Computed values

Q: What does r²SCAN give for tetragonal FeMnScGe2 (I-4m2)?
A: The formation energy is -0.42 eV per atom.

Task: estimate the r2SCAN+rVV10 shifted to the HSE06 gap result for tetragonal GaSr2O3Br (P4/nmm).
Answer: long-wavelength index of refraction 1.89, optical dielectric constant 3.56, n(589 nm) 1.92, Δn(λ → ∞) 0.006, 589 nm birefringence 0.006 and Abbe no. 38

Q: What does r²SCAN give for triclinic Cr2Sr6Li2ON8 (P-1)?
A: The bulk modulus divided by modulus of rigidity is 1.77, the longitudinal sound velocity is 5.68 km/s, the shear-wave speed cs is 3.22 km/s, the Debye velocity is 3.58 km/s, the ΘD is 432 K and the κph,min is 1.1 W/(m·K).

Q: What does r2SCAN+rVV10 give for tetragonal ordered K0.5Na0.5InBr4 (I-4m2)?
A: The calculated band gap Eg is 3.35 eV.

Q: What does HSE06 give for orthorhombic CuNdSrSe2S (Cmcm) (remark: 4f levels left out)?
A: The calculated smallest valence-to-conduction band separation at the same k-point is 2.18 eV.

Q: What does r²SCAN give for orthorhombic AmAl2S4 (Cccm)?
A: The mean Bader basin volume V_Bader of Al is 5.1 Å³, the mean Bader basin volume V_Bader of Am is 23.8 Å³ and the mean Bader basin volume V_Bader of S is 31.2 Å³.

Q: What does r²SCAN give for orthorhombic Au5AgMg6 (Cmmm)?
A: The imaginary part of the interband dielectric function at 3 eV is 2.7 and the imaginary part of the interband dielectric function at 5 eV is 2.7.

Q: What does r2SCAN+U give for triclinic Na2CrTi3P6O24 (P1)?
A: The EFG Vzz (Cr) is -7.39 ×10²¹ V/m², the EFG asymmetry parameter η at the Cr site is 0.77, the absolute value of eQV_zz/h at the chromium nucleus is 26.8 MHz and the highest Cr NQR frequency is 14.7 MHz.